Computed values

* monoclinic HfO2 [P21/c], C–Sn complex (C_O–Sn_Hf), O site type: 3 × Hf at mean 2.08 Å, spin polarization 1 μB at q = +3 and 0 μB at q = +2: HISS (remark: it has rearranged away from the named sites; one charge is never the lowest (negative U); the host also self-traps holes; such barriers missed their lab check, and real ones can be far lower) classical capture barrier from the configuration-coordinate curves (hole capture at charge +2) 0.53 eV, Marcus capture barrier (hole capture at charge +2) 0.26 eV
* SiO2(101) (α-cristobalite, 4.9 single silanols/nm²), reaction O-SiH3* + Me2NNH2 → O-SiH2(NHNMe2)* + H2 (co-reactant's ligand exchange; following O-H* + SiH3(NiPr2) → O-SiH3* + HNiPr2; the grafted Si is bonded to one O of the surface), simulation cell of area 1.63 nm²: r²SCAN+rVV10 Si-N distance at the transition state (a bond that the reaction forms) 1.87 Å, H-O distance at the transition state (a bond that the reaction forms) 1.74 Å, H-H distance at the transition state (a bond that the reaction forms) 0.95 Å, N-H distance at the transition state (a bond that the reaction breaks) 1.05 Å, O-H distance at the transition state (a bond that the reaction breaks) 1.28 Å, Si-H distance at the transition state (a bond that the reaction breaks) 1.88 Å
* clean Si0.5Ge0.5(100)-p(2×2) surface with buckled dimers, one impact of a neutral 35 eV Ar atom, normal incidence, aimed 0.1 Å from the middle of the widest gap between the top atoms, path passing 0.51 Å from Ge 2.9 Å below the top and 1.52 Å from Ge 4.3 Å below the top, slab at 0 K: r²SCAN molecular dynamics (remark: not checked against measurements; one trajectory, not a mean) kinetic energy of the reflected Ar 8.05 eV, share of its energy that the reflected Ar keeps 23.0 %, exit angle of the reflected Ar (from the normal) 17 degrees, scattering angle of the reflected Ar (from its incident direction) 163 degrees
* α-Al2O3 [R-3c], C–Ga complex (C_O–Ga_Al), charge 0, spin 1, about C1 symmetry, nucleus: Al with 5 O at 1.85 to 1.99 Å and 1 C at 1.94 Å, 1.94 Å from the atom with the most spin: DD-PBE0 on HSE06 geometries (remark: the isotropic part lacks core polarization) isotropic ²⁷Al hyperfine coupling a 9.55 MHz, axial ²⁷Al hyperfine coupling b (A∥ = a + 2b) 4.25 MHz
* non-crystalline As2Se3, reaction As-As + HCl → As-Cl + H-As of one molecule with one As-As bond, at a representative 2.48 Å bond whose attacked As binds 2 Se and 1 As and whose leaving As binds 2 Se and 1 As at 97° and 102° to the bond: rev-vdW-DF2 on r²SCAN+rVV10 geometries (remark: not checked against measurements; a learned potential made the glass) energy of the molecule beside the bond before it reacts (relative to the free gas and the empty glass) -0.21 eV
* In-Ga-Zn oxide (amorphous, 1:2:1 metal atomic ratio), O atom (bonded to 1 In, 1 Ga and 1 Zn; to 1 In and 2 Ga without the defect; 3.70 Å from the defect) at interstitial H (charge -1; as a hydroxyl; nearest metals Zn at 2.3 Å, Ga at 2.6 Å, In at 2.7 Å, In at 2.7 Å and In at 2.8 Å): DFT (r2SCAN) (remark: not checked against measurements; a learned potential made the glass; metals trap two of the electrons, and in HSE06 such forms are almost never as stable as charge +1; includes a lasting rearrangement of the glass; without the cell's charged background, about 0.2 eV higher per unit of positive charge; with the core hole its sign may differ) initial-state O 1s binding-energy shift (relative to its element's mean in the defect-free film) -0.74 eV, initial-state O 1s binding-energy shift (relative to the same atom without the defect) -0.82 eV
* In-Ga-Zn oxide (amorphous, 1:4:1 metal atomic ratio), hydroxyl's O at interstitial H (charge +1): r²SCAN ΔSCF (remark: a learned potential made the glass; without the cell's charged background, about 0.2 eV higher per unit of positive charge; some sites include a lasting rearrangement of the glass) core-level O 1s binding-energy shift (relative to its element's mean in the defect-free film, mean over 32 sites) 1.40 eV, core-level O 1s binding-energy shift (relative to its element's mean in the defect-free film, lowest of 32 sites) 0.59 eV, core-level O 1s binding-energy shift (relative to its element's mean in the defect-free film, highest of 32 sites) 2.15 eV, core-level O 1s binding-energy shift (relative to its element's mean in the defect-free film, mean over the 7 sites where it's bonded to 2 Ga) 1.48 eV, core-level O 1s binding-energy shift (relative to its element's mean in the defect-free film, mean over the 6 sites where it's bonded to 1 Ga and 1 Zn) 1.44 eV, core-level O 1s binding-energy shift (relative to its element's mean in the defect-free film, mean over the 6 sites where it's bonded to 1 In and 1 Ga) 1.34 eV
* the reaction CH3OH* → CH2OH* + H* on Mo(321) precovered with 10.8 F per nm², 1.11 nm² cell: harmonic transition-state theory on rev-vdW-DF2 (remark: this method missed its lab check on clean surfaces' barriers) log10 of the forward rate constant in s⁻¹ (200 °C) 2.8, log10 of the forward rate constant in s⁻¹ (300 °C) 4.6, log10 of the forward rate constant in s⁻¹ (400 °C) 5.8, log10 of the backward rate constant in s⁻¹ (300 °C, per site at unit coverages) 8.6, log10 of the reaction probability per collision from the gas (300 °C, if the layer doesn't block it) -7.7
* non-crystalline In-Zn oxide of metal composition In:Zn = 1:3, O atom (bonded to 4 Zn; 3.24 Å from the defect) at an O vacancy with one H 2.4 Å away (charge -1; as H on metal; the missing O was bonded to 1 In and 3 Zn; the metals nearest to the vacant site are In at 1.7 Å, Zn at 1.8 Å, Zn at 2.0 Å, Zn at 2.3 Å and In at 3.3 Å): HSE06 on r²SCAN geometries (remark: such values missed their lab check; a learned potential made the glass; it may ionize in a larger cell; metals trap two of the electrons, and in HSE06 such forms are almost never as stable as charge +1) quadrupole coupling C_Q of ¹⁷O 2.16 MHz
* gaseous BCl2(NEtMe), name: dichloro(ethylmethylamino)borane: binary-encounter-Bethe (BEB) theory on G0W0 levels//ωB97X-D3(BJ) (remark: not checked against measurements) electron-impact ionization rate coefficient (Maxwellian electrons, kT = 2 eV) 3.4e-16 m³/s, electron-impact ionization rate coefficient (Maxwellian electrons, kT = 3 eV) 3.2e-15 m³/s, electron-impact ionization rate coefficient (Maxwellian electrons, kT = 5 eV) 2.3e-14 m³/s, electron-impact ionization rate coefficient (Maxwellian electrons, kT = 10 eV) 1.3e-13 m³/s
* IrO2/o-Hf0.5Zr0.5O2/IrO2 stack in short circuit ((001)-oriented Pca2_1 film, O-terminated (100) electrodes), 8 cation planes thick, ordered alloy, rutile IrO2 strained to fit the film, abrupt single-domain model, polarization counted from cubic fluorite, with 1/2 O added and 1/2 H added for each outermost cation at its top interface, polarized toward the top interface: PBEsol on r²SCAN+rVV10 geometries (remark: the same calculation in HSE06 missed its lab check; sensitive to spin) electron barrier (interface that the polarization points away from) 3.11 eV, electron barrier (interface that the polarization points toward) 3.24 eV, hole barrier (interface that the polarization points away from) 0.94 eV, hole barrier (interface that the polarization points toward) 0.82 eV
* 4H-SiC [P63mc], Ti on Si's site next to a vacancy of Si, in its lowest form at each charge: hybrid DFT (HSE06) (remark: not checked against measurements) change in formation energy at a hydrostatic volume change of -1.5% (charge -2, Fermi level at the valence band top) 170 meV, change in formation energy at a hydrostatic volume change of +1.5% (charge -2, Fermi level at the valence band top) -182 meV, change in formation energy at -2% biaxial strain in the (001) plane (charge -2, Fermi level at the valence band top) 186 meV, change in formation energy at -1% strain under uniaxial stress along [100] in the most favourable orientation (charge -2, Fermi level at the valence band top) -71 meV, change in formation energy at +1% strain under uniaxial stress along [100] in the most favourable orientation (charge -2, Fermi level at the valence band top) -196 meV